Simulation summary

Compound, Symmetry, System, Method, Average volume per atom [Å³ per atom]
Hf2MoC3, P3m1, -, hybrid DFT (HSE06), 14.6
ordered CdS0.25Se0.5Te0.25, P-4m2, -, DFT (PBEsol), 28.5
IO2F, Cc, -, SCAN+rVV10, 14.9
Mg5SSe4, Immm, -, OFR2, 19.4
NbV6, R-3, -, DFT (r2SCAN), 14.0
SnPbSe2, P4/mmm, "(001) biaxial strain, ε = -0.8%", PET-OMAD-S (machine-learned potential), 27.0
ordered In0.5Ga0.5Se, P3m1, under 2 GPa, r2SCAN+D3(BJ), 25.4
Pt8NiAu, P4/m, -, MACE-MPA-0 (machine-learned potential), 15.5
LaAu2Al, R-3m, -, HSE12s, 22.8
SrSbNO2, Ima2, -, rev-vdW-DF2, 13.5
Al3NiTa2, R-3m, -, PET-OMat-S (machine-learned potential), 14.8
HgHBr, P1, -, optB88-vdW, 24.6